Relaxed structures from a DFT study of these cases:
- an O vacancy with added N near the interface of amorphous ZrO2 on amorphous Al2O3
- an O vacancy near the interface of amorphous ZrO2 on amorphous Al2O3

They can include metastable forms and reference structures, such as a clean host or a free molecule. Learned potentials proposed many of the starting structures, and made any amorphous part.

A periodic cell (Al52NO157Zr40, charge +2, net moment 1 μB), relaxed in r2SCAN:
250
Lattice="11 0 0 0 11 0 0 0 23.5601" pbc="T T T"
Al 3.248 7.153 0.094
O 0.675 4.525 0.154
Zr 10.983 6.568 0.174
Zr 4.609 2.282 0.425
Zr 1.071 9.48 0.356
O 9.572 3.121 0.55
O 2.291 0.152 0.576
O 3.708 5.429 0.551
O 7.017 7.221 0.562
Zr 8.104 1.79 0.806
O 10.037 8.305 1.029
Zr 7.972 8.92 1.024
Zr 4.443 10.008 1.061
O 1.626 7.574 1.307
O 4.329 7.792 1.434
O 8.569 10.924 1.39
O 7.421 4.97 1.603
O 0.828 1.942 1.664
O 6.271 9.824 1.77
Zr 5.362 5.804 1.858
O 4.292 1.078 1.989
O 4.993 3.668 2.006
Zr 10.986 3.797 2.15
O 10.187 5.865 2.11
O 0.722 9.86 2.365
O 6.94 1.587 2.565
Zr 2.069 0.598 2.762
O 3.316 9.857 2.784
O 1.637 4.299 3.03
Zr 10.622 8.117 3.015
O 8.459 8.934 3.095
Zr 2.963 7.913 3.256
Zr 8.306 5.346 3.394
O 3.938 6.149 3.381
O 6.62 6.695 3.381
Zr 7.44 10.778 3.457
Zr 5.201 2.341 3.568
O 9.509 3.619 3.59
O 1.231 7.141 3.9
O 9.108 0.757 4.142
O 3.342 1.514 4.157
O 6.956 3.886 4.189
O 9.404 6.992 4.372
O 0.98 0.797 4.459
O 6.01 9.562 4.454
Zr 2.698 4.915 4.554
O 4.416 3.841 4.679
Zr 7.452 7.942 4.844
O 10.879 9.006 4.923
Zr 8.39 2.496 5.007
O 6.538 1.398 5.145
O 3.431 8.293 5.372
Zr 10.424 10.865 5.498
O 7.6 5.952 5.612
O 8.444 9.735 5.603
O 1.819 3.393 5.682
Zr 5.879 4.721 5.906
Zr 2.36 1.418 5.97
O 1.583 5.926 6.027
Zr 10.892 7.167 5.982
Zr 4.863 9.545 6.174
O 10.046 1.958 6.282
O 10.231 5.163 6.265
O 4.179 5.84 6.331
O 4.177 0.481 6.45
O 7.75 3.468 6.701
O 6.545 8.327 6.654
O 1.334 10.855 6.737
O 5.024 3.319 7.186
Zr 0.77 4.182 7.227
Zr 2.947 7.129 7.182
O 1.101 8.166 7.332
Zr 5.877 1.506 7.482
Zr 8.532 5.259 7.484
O 9.429 7.317 7.628
Zr 7.904 9.704 7.563
O 9.983 10.452 7.551
O 7.872 0.82 7.718
O 6.475 5.474 7.828
O 1.537 2.323 7.956
O 3.835 8.762 8
O 5.919 10.363 7.953
Zr 9.641 1.654 8.278
Zr 0.817 9.923 8.43
O 10.052 3.79 8.459
O 1.621 5.676 8.461
Zr 5.316 4.406 9.039
O 4.352 1.144 9.13
O 6.424 2.598 9.186
O 3.443 3.684 9.412
O 8.506 5.642 9.537
O 8.519 9.241 9.491
O 10.961 0.65 9.57
Zr 4.413 10.063 9.559
O 2.34 10.682 9.557
Zr 2.366 1.851 9.783
O 4.227 6.167 9.756
Zr 9.558 7.4 9.87
O 0.389 8.508 10.077
O 8.978 2.185 10.181
Zr 2.372 5.259 10.208
O 5.801 8.513 10.388
O 1.282 3.64 10.644
Zr 9.294 4.122 10.729
Zr 5.613 1.94 10.937
O 5.888 10.946 10.86
O 5.675 4.062 11.034
O 10.516 5.922 11.139
Zr 7.418 9.634 11.189
O 3.489 9.147 11.267
Zr 4.571 7.326 11.445
Zr 10.257 0.965 11.491
O 3.694 1.895 11.494
O 2.422 6.824 11.559
O 8.535 7.765 11.556
O 1.315 1.414 11.795
Zr 1.5 8.882 11.785
O 8.307 0.362 11.972
O 10.291 2.964 12.211
O 8.068 4.414 12.284
O 10.98 10.127 12.331
Al 0.99 3.326 12.352
O 6.184 6.419 12.368
Al 6.253 4.575 12.605
O 3.533 5.055 12.845
Al 2.743 1.35 12.896
O 6.489 2.221 12.897
Al 10.673 6.285 12.875
Al 7.622 7.244 13.059
O 7.146 9.024 13.108
O 0.9 4.994 13.222
O 0.853 7.568 13.293
Al 8.148 1.384 13.499
Al 2.345 6.392 13.482
O 2.165 10.392 13.525
N 4.498 4.521 13.576
O 3.811 7.521 13.633
O 2.112 2.874 13.653
O 9.09 6.257 13.732
O 4.231 0.805 13.771
O 9.934 0.87 13.802
Al 0.334 10.697 14.107
Al 8.411 4.547 14.249
Al 5.675 1.577 14.333
O 6.676 4.601 14.384
O 8.69 2.82 14.482
Al 3.669 10.297 14.476
O 7.028 0.447 14.629
Al 6.904 9.672 14.716
Al 1.609 4.082 14.928
O 6.791 7.295 14.856
Al 4.995 7.606 14.93
O 5.133 9.407 14.933
Al 10.28 2.142 15.118
O 0.893 1.146 15.206
O 2.272 5.754 15.217
Al 5.276 4.334 15.369
O 10.756 9.664 15.404
O 10.884 3.87 15.466
O 5.239 2.567 15.734
O 8.178 9.18 15.829
O 8.495 5.202 16.036
Al 8.214 7.305 16.053
O 3.264 10.933 16.052
O 2.458 3.187 16.242
Al 2.207 1.378 16.319
O 9.991 7.104 16.378
O 9.632 1.224 16.491
O 4.369 7.14 16.51
Al 10.265 5.218 16.642
Al 9.281 10.418 16.565
Al 0.059 8.478 16.683
Al 2.368 6.277 16.94
O 5.746 4.8 17.064
O 1.671 7.949 17.308
Al 5.548 2.355 17.522
Al 7.548 4.716 17.483
O 0.794 5.53 17.467
Al 4.156 10.492 17.518
O 7.271 2.873 17.582
O 7.298 7.083 17.581
O 7.972 0.013 17.775
Al 8.538 1.673 17.762
Al 5.552 7.553 17.807
O 10.332 9.706 17.821
O 5.372 0.685 17.943
O 5.395 9.285 17.916
O 2.557 1.531 18.02
Al 2.583 3.403 18.028
O 3.201 5.202 18.11
O 9.682 4.426 18.18
O 2.769 10.108 18.511
O 4.387 3.161 18.677
Al 4.886 4.979 18.701
Al 6.669 10.359 18.759
Al 2.013 8.623 18.932
O 1.186 3.551 19.122
Al 0.192 5.031 19.163
O 7.576 5.123 19.216
O 9.138 2.062 19.337
O 5.283 6.632 19.264
Al 7.869 7.01 19.411
Al 10.618 10.4 19.434
Al 2.54 0.545 19.604
O 7.404 8.896 19.554
O 9.585 6.988 19.674
O 0.731 0.706 19.767
Al 8.809 3.866 19.764
O 0.595 9.008 19.886
O 1.038 6.288 20.142
O 2.999 7.928 20.174
O 6.645 0.422 20.309
Al 0.854 2.394 20.435
O 5.259 4.501 20.489
O 2.622 2.04 20.586
Al 10.882 7.572 20.62
O 9.35 10.753 20.566
Al 8.205 1.282 20.706
Al 3.884 3.237 20.652
O 10.287 4.184 20.741
O 3.686 10.664 20.787
O 7.776 3.065 21.009
Al 2.607 6.336 21.019
O 7.178 7.034 21.141
Al 5.662 6.135 21.212
Al 7.161 8.789 21.301
O 2.885 4.561 21.358
Al 3.899 8.89 21.409
Al 5.228 0.304 21.473
O 5.01 2.26 21.616
O 5.58 9.395 21.727
Al 6.342 3.493 21.844
O 4.259 6.979 21.946
O 0.369 2.412 22.158
O 0.005 8.074 22.319
Al 9.459 10.626 22.321
O 8.436 1.044 22.478
Al 10.294 3.857 22.578
O 6.35 5.104 22.596
O 8.303 9.303 22.56
O 1.89 6.38 22.679
O 9.365 5.507 22.925
O 0.012 10.953 23.048
Al 2.435 4.568 23.14
O 3.05 8.939 23.055
O 5.074 0.379 23.25
Al 1.242 1.541 23.496
O 6.559 2.731 23.496
O 2.722 2.798 23.45
Al 7.712 5.704 23.54

A periodic cell (Al52NO157Zr40, net moment 1 μB), relaxed in r2SCAN:
250
Lattice="11 0 0 0 11 0 0 0 23.5601" pbc="T T T"
O 0.694 4.512 0.138
Al 3.268 7.14 0.077
Zr 0.009 6.567 0.166
Zr 4.605 2.246 0.421
Zr 1.103 9.472 0.39
O 9.594 3.096 0.52
O 3.727 5.412 0.532
O 2.303 0.151 0.583
O 7.053 7.22 0.558
Zr 8.117 1.783 0.824
O 10.079 8.297 1.045
Zr 8.012 8.904 1.055
Zr 4.469 9.976 1.054
O 1.657 7.555 1.271
O 4.372 7.786 1.396
O 8.601 10.924 1.421
O 7.439 4.958 1.599
O 0.836 1.939 1.67
O 6.308 9.819 1.759
Zr 5.359 5.802 1.858
O 4.337 1.06 1.997
O 5.005 3.658 1.98
O 10.205 5.868 2.108
Zr 0.012 3.807 2.153
O 0.753 9.813 2.402
O 6.964 1.595 2.582
O 3.331 9.869 2.74
Zr 2.092 0.618 2.789
O 1.628 4.326 3.048
Zr 10.635 8.078 3.055
O 8.501 8.927 3.111
O 3.922 6.148 3.313
Zr 2.956 7.928 3.265
Zr 8.314 5.35 3.391
O 6.647 6.679 3.399
Zr 7.458 10.773 3.461
Zr 5.184 2.367 3.56
O 9.529 3.612 3.58
O 1.229 7.084 3.904
O 3.261 1.693 4.088
O 9.112 0.753 4.197
O 7.001 3.925 4.222
O 9.414 6.967 4.401
O 6.08 9.533 4.437
O 1.018 0.753 4.5
O 4.468 3.917 4.633
Zr 2.717 4.957 4.577
Zr 7.48 7.947 4.881
Zr 8.405 2.525 5.018
O 10.905 8.976 4.983
O 6.535 1.456 5.128
O 3.391 8.341 5.213
Zr 10.45 10.85 5.532
O 8.477 9.707 5.633
O 1.9 3.398 5.683
O 7.582 5.988 5.708
Zr 5.855 4.804 5.927
O 4.245 0.384 5.999
Zr 2.419 1.409 6.053
O 1.633 5.911 6.101
Zr 10.931 7.141 6.055
Zr 4.788 9.447 6.132
O 4.236 5.994 6.178
O 10.085 1.989 6.296
O 10.202 5.15 6.286
O 7.812 3.447 6.74
O 6.543 8.326 6.676
O 1.311 10.879 6.776
O 4.887 3.349 7.112
Zr 5.75 1.461 7.239
Zr 0.756 4.162 7.199
O 1.13 8.123 7.416
Zr 8.511 5.264 7.548
Zr 2.997 6.984 7.452
O 7.805 0.851 7.612
Zr 7.816 9.758 7.558
O 9.937 10.508 7.612
O 9.431 7.307 7.665
O 5.813 10.423 7.847
O 1.486 2.36 7.922
O 6.46 5.343 7.936
O 3.766 8.817 7.957
Zr 9.547 1.693 8.222
O 3.839 1.076 8.364
Zr 0.764 9.859 8.431
O 10.062 3.75 8.53
O 1.364 5.615 8.509
O 6.171 2.408 9.025
Zr 5.181 4.227 9.021
O 3.932 5.991 9.011
O 8.327 9.213 9.472
Zr 4.337 10.369 9.528
O 10.905 0.859 9.612
O 8.609 5.594 9.596
O 2.169 10.589 9.627
Zr 2.333 1.819 9.728
O 3.353 3.607 9.791
Zr 9.464 7.455 9.904
O 0.112 8.671 10.083
O 8.71 2.288 10.181
O 6.199 0.113 10.345
Zr 2.352 5.365 10.251
O 5.582 8.671 10.48
O 0.996 3.84 10.74
Zr 9.781 4.193 10.674
O 2.52 7.415 10.834
O 3.944 1.075 10.888
Zr 6.772 1.953 10.878
O 5.932 3.964 10.968
O 10.549 6.098 11.165
Zr 7.259 9.605 11.19
Zr 10.209 0.911 11.507
O 8.46 7.898 11.634
O 3.434 9.652 11.599
Zr 4.388 7.704 11.808
Zr 1.365 8.887 11.792
O 1.655 1.518 11.9
O 8.198 0.456 11.951
N 3.476 5.765 12.082
O 10.379 2.718 12.231
O 8.357 4.445 12.2
Al 3.088 0.389 12.283
Al 6.613 4.844 12.283
O 6.197 6.562 12.305
O 10.919 10.263 12.352
Al 1.111 3.252 12.452
O 6.506 2.094 12.946
Al 10.624 6.306 12.951
O 0.71 7.645 13.111
Al 7.553 7.393 13.157
O 6.9 9.13 13.191
O 0.35 4.768 13.402
O 4.316 0.434 13.603
O 2.446 3.649 13.647
O 2.057 10.255 13.555
Al 8.086 1.311 13.653
Al 3.028 5.371 13.806
O 8.981 6.377 13.779
O 3.966 8.207 13.822
O 9.762 0.72 13.978
O 6.678 4.547 14.052
Al 0.339 10.736 14.137
Al 8.46 4.557 14.172
Al 5.556 1.456 14.28
O 8.664 2.821 14.492
Al 3.641 9.97 14.472
O 4.505 5.632 14.713
O 6.953 0.426 14.769
O 6.728 7.343 14.942
Al 6.795 9.647 14.903
O 0.889 1.341 14.995
Al 1.317 4.125 15.055
Al 4.904 7.385 15.135
Al 10.193 2.114 15.163
O 2.027 5.773 15.268
Al 5.551 4.413 15.371
O 10.826 9.706 15.478
O 5.222 2.641 15.603
O 5.133 9.483 15.566
O 10.712 3.797 15.699
O 8.217 9.158 15.835
O 3.17 10.932 15.92
O 8.399 5.212 16.02
Al 8.183 7.286 16.09
Al 2.195 1.392 16.203
O 2.325 3.21 16.234
O 9.961 7.084 16.41
O 9.693 1.197 16.584
Al 9.308 10.398 16.58
Al 10.193 5.234 16.707
Al 0.049 8.451 16.71
O 4.238 7.236 16.778
Al 2.323 6.25 16.998
O 5.855 4.818 17.092
Al 4.328 10.294 17.209
O 1.625 7.91 17.336
Al 5.528 2.299 17.41
O 0.727 5.509 17.548
O 7.26 2.819 17.561
Al 7.632 4.651 17.568
O 5.374 0.625 17.727
O 7.303 7.123 17.662
Al 8.537 1.64 17.803
O 7.998 10.976 17.809
O 2.489 1.524 17.929
O 10.301 9.644 17.861
Al 2.518 3.361 18.012
Al 5.543 7.553 17.958
O 3.177 5.135 18.127
O 9.559 4.412 18.188
O 5.442 9.252 18.208
O 2.912 10.063 18.352
O 4.407 3.109 18.604
Al 4.89 4.916 18.669
Al 6.737 10.305 18.829
Al 2.101 8.646 18.883
O 1.121 3.512 19.148
Al 0.147 5.024 19.235
O 7.566 5.117 19.297
O 5.265 6.542 19.34
Al 2.646 0.489 19.438
O 9.128 2.066 19.372
Al 10.655 10.352 19.444
Al 7.95 7.006 19.45
O 7.57 8.893 19.647
O 0.818 0.619 19.725
O 9.675 6.911 19.669
Al 8.782 3.856 19.834
O 0.671 8.982 19.867
O 3.035 7.905 20.147
O 1.086 6.241 20.172
O 6.657 0.429 20.298
Al 0.941 2.277 20.403
O 2.7 1.983 20.473
O 5.296 4.414 20.477
Al 3.924 3.196 20.619
Al 10.966 7.552 20.612
O 9.419 10.772 20.595
Al 8.225 1.262 20.738
O 3.712 10.621 20.731
O 10.235 4.257 20.768
Al 2.664 6.306 21.002
O 7.795 3.032 21.078
Al 5.689 6.082 21.175
O 7.209 6.999 21.162
O 2.927 4.519 21.344
Al 7.198 8.743 21.36
Al 3.927 8.868 21.379
Al 5.228 0.277 21.454
O 5.016 2.218 21.624
O 5.612 9.374 21.716
Al 6.338 3.459 21.863
O 4.29 6.949 21.929
O 0.4 2.397 22.106
O 0.025 8.072 22.31
Al 9.489 10.61 22.346
O 8.425 0.996 22.505
Al 10.315 3.854 22.567
O 6.362 5.078 22.592
O 8.346 9.282 22.593
O 1.921 6.357 22.657
O 9.381 5.509 22.949
O 3.072 8.927 23.031
Al 2.456 4.552 23.12
O 0.029 10.956 23.083
O 5.062 0.346 23.231
O 2.722 2.777 23.438
Al 1.235 1.524 23.5
O 6.555 2.697 23.511
Al 7.722 5.694 23.537

A periodic cell (Al52NO157Zr40, charge +3), relaxed in r2SCAN:
250
Lattice="11 0 0 0 11 0 0 0 23.5601" pbc="T T T"
O 0.776 4.494 0.151
Zr 1.255 9.475 0.174
Zr 4.695 2.166 0.343
Zr 0.06 6.512 0.251
O 2.458 0.141 0.471
O 9.654 3.057 0.531
O 3.925 5.362 0.528
O 6.899 7.206 0.459
Zr 8.187 1.728 0.734
O 8.847 10.806 0.892
Zr 7.933 8.885 1.028
Zr 4.534 9.98 1.081
O 9.739 7.932 1.15
O 1.325 7.743 1.421
O 7.516 5.009 1.513
O 4.37 7.731 1.49
O 0.931 1.885 1.583
O 4.421 0.982 1.948
Zr 5.498 5.752 1.87
O 6.346 9.877 1.865
O 5.109 3.584 1.974
O 10.279 5.602 2.083
Zr 0.079 3.706 2.164
O 0.622 10.079 2.152
O 7.106 1.478 2.535
Zr 2.126 0.582 2.669
O 3.25 9.785 2.722
Zr 10.713 8.415 2.879
O 8.554 9.145 3.113
O 1.7 4.144 3.187
Zr 8.488 5.383 3.25
O 6.79 6.75 3.317
O 4.014 6.029 3.41
Zr 3.098 7.851 3.35
Zr 5.353 2.288 3.467
O 9.65 3.634 3.661
Zr 7.464 10.786 3.691
O 1.232 7.264 3.882
O 3.427 1.532 4.032
O 7.107 3.937 4.124
O 9.218 0.837 4.216
O 9.491 7.062 4.254
O 1.139 0.695 4.48
O 6.039 9.516 4.496
Zr 2.898 4.724 4.621
O 4.617 3.713 4.696
Zr 7.555 7.954 4.837
O 10.935 9.148 4.904
O 6.678 1.415 5.126
Zr 8.503 2.599 5.052
O 3.527 8.203 5.324
Zr 10.494 10.961 5.541
O 8.428 9.844 5.626
O 7.606 6.057 5.672
Zr 0.155 7.17 5.66
Zr 2.61 1.308 5.859
Zr 6.026 4.666 5.885
O 1.693 5.796 5.937
O 2.084 3.251 5.981
O 4.391 0.386 6.304
O 4.247 5.723 6.346
Zr 4.915 9.393 6.253
O 10.213 2.203 6.364
O 10.222 5.473 6.393
O 7.748 3.591 6.671
O 6.601 8.32 6.676
O 1.487 0.013 6.952
O 5.041 3.188 7.141
Zr 0.624 4.125 7.125
O 1.141 8.007 7.265
Zr 6.028 1.399 7.42
Zr 2.997 6.84 7.39
O 10.069 10.455 7.544
Zr 8.471 5.507 7.561
Zr 7.987 9.658 7.636
O 8.032 0.933 7.72
O 6.442 5.371 7.91
O 9.006 7.723 7.869
O 3.762 8.679 8.002
O 5.962 10.37 8.036
Zr 9.829 1.759 8.409
O 0.989 2.545 8.412
O 9.813 3.987 8.449
O 1.614 5.434 8.409
Zr 0.798 9.719 8.356
Zr 5.187 4.216 8.905
O 3.809 0.94 8.982
O 6.08 2.299 9.264
O 4.052 6.058 9.314
O 8.446 5.839 9.593
Zr 4.288 9.974 9.597
O 0.046 0.513 9.665
O 8.473 9.707 9.714
Zr 2.097 1.523 9.789
O 3.379 3.413 9.809
O 2.16 10.255 9.896
Zr 9.31 7.713 9.996
O 0.187 8.563 9.968
O 5.746 8.519 10.21
Zr 2.294 5.115 10.253
O 9.383 2.341 10.384
Zr 9.553 4.439 10.554
O 5.526 0.068 10.882
O 0.7 4.039 10.906
O 5.727 4.076 10.909
O 2.262 7.002 10.981
Zr 5.075 2.031 11.061
O 10.328 6.329 11.173
Zr 4.49 7.152 11.157
Zr 7.09 9.78 11.239
Zr 10.036 0.629 11.5
O 3.636 9.01 11.462
O 3.104 1.596 11.628
Zr 1.543 8.87 11.555
O 8.255 8.058 11.669
O 8.059 0.492 11.956
O 8.255 4.467 12.097
O 3.683 5.142 12.138
O 0.6 1.756 12.248
O 6.162 6.511 12.181
Al 6.534 4.771 12.255
O 10.82 9.921 12.269
Al 0.659 3.518 12.566
O 6.119 2.154 12.856
Al 10.364 6.457 12.918
N 3.561 6.131 13.024
Al 2.253 1.39 13.233
O 0.788 7.446 13.246
Al 7.326 7.482 13.151
O 6.69 9.206 13.188
O 10.548 4.703 13.269
O 1.937 10.427 13.344
Al 7.918 1.396 13.506
O 2.023 3.329 13.629
O 9.743 0.688 13.812
O 8.802 6.599 13.802
O 6.705 4.627 14.011
Al 8.545 4.601 14.035
Al 0.192 10.553 14.021
O 3.834 0.854 14.068
Al 2.205 6.883 14.085
O 8.742 2.823 14.237
Al 5.379 1.595 14.391
O 4.405 5.913 14.413
O 3.217 8.271 14.386
Al 3.353 10.085 14.49
O 6.838 0.562 14.682
O 0.972 1.233 14.908
O 6.581 7.366 14.921
Al 6.721 9.784 14.87
Al 10.224 2.077 15.046
Al 1.58 4.012 15.206
Al 5.483 4.666 15.242
Al 4.764 7.648 15.161
O 1.912 5.769 15.412
O 5.021 9.545 15.38
O 5.181 2.932 15.514
O 10.777 9.636 15.452
O 10.885 3.721 15.645
O 8.166 9.189 15.717
O 8.482 5.15 15.889
Al 8.207 7.264 15.904
O 2.807 10.603 16.075
Al 2.16 1.227 16.314
O 2.5 3.059 16.301
O 9.987 7.065 16.347
O 9.633 1.173 16.428
Al 9.277 10.371 16.53
Al 10.232 5.17 16.66
O 4.27 7.245 16.805
Al 0.018 8.443 16.767
O 5.834 4.932 17.002
O 5.122 0.752 17.169
Al 5.468 2.404 17.25
Al 2.245 6.244 17.166
Al 4.256 10.256 17.172
Al 7.63 4.668 17.445
O 1.604 7.917 17.406
O 7.223 2.834 17.451
O 0.671 5.52 17.64
O 7.405 7.078 17.555
Al 8.492 1.639 17.679
O 7.94 10.971 17.701
Al 5.651 7.545 17.889
O 10.28 9.686 17.863
O 2.369 1.444 18.022
Al 2.546 3.276 18.101
O 9.514 4.333 18.086
O 5.558 9.297 18.054
O 3.161 5.125 18.182
O 4.409 3.102 18.548
O 3.015 10.02 18.504
Al 4.904 4.932 18.627
Al 6.904 10.145 18.824
Al 2.095 8.647 18.949
O 9.163 1.961 19.244
O 1.1 3.528 19.162
O 7.558 5.08 19.205
Al 0.079 5.049 19.31
O 5.344 6.569 19.297
Al 8.037 6.891 19.372
Al 2.631 0.453 19.537
Al 10.622 10.336 19.509
O 9.771 6.753 19.649
O 7.7 8.761 19.577
Al 8.754 3.758 19.705
O 0.814 0.566 19.848
O 0.626 8.931 19.886
O 6.66 0.357 20.164
O 3.009 7.863 20.207
Al 0.921 2.276 20.392
O 5.278 4.404 20.416
O 1.068 6.166 20.355
O 2.704 2.01 20.467
Al 8.247 1.188 20.618
Al 3.935 3.203 20.646
O 10.152 4.155 20.737
Al 10.961 7.513 20.687
O 9.378 10.693 20.664
O 7.687 2.925 20.836
O 3.7 10.62 20.841
Al 5.785 6.033 21.079
Al 2.676 6.277 21.074
O 7.33 6.915 21.123
Al 7.29 8.655 21.299
Al 4.002 8.847 21.335
Al 5.3 0.217 21.403
O 2.965 4.519 21.413
O 5.696 9.322 21.537
O 5.034 2.178 21.617
Al 6.383 3.405 21.798
O 4.42 6.916 21.881
O 0.462 2.434 22.106
O 8.437 1.107 22.381
O 0.102 8.068 22.395
O 6.448 5.02 22.483
Al 9.421 10.645 22.538
Al 10.351 3.846 22.556
O 8.35 9.193 22.565
O 2.08 6.403 22.821
O 9.443 5.499 22.925
O 0.155 10.945 22.943
O 3.251 8.866 23.05
O 5.232 0.255 23.202
Al 2.547 4.538 23.179
Al 1.322 1.501 23.407
O 2.82 2.764 23.45
Al 7.749 5.756 23.406
O 6.62 2.693 23.475
Al 3.616 7.075 23.525
